{"formula": "CaZn2P2", "sg": "P-3m1", "case": "+1.5% biaxial strain in the (11-20) plane", "xc": "GLLB-SC", "conduction-band effective mass [m_0]": 0.32}
{"formula": "Ni5CoFeMn", "sg": "Pmm2, orthorhombic", "xc": "PBEsol", "N(E) within ~0.2 eV of EF [states/eV per atom]": 0.836, "near-EF spin polarization [%]": -14.18, "highest spin moment of any atom [μB]": 3.094}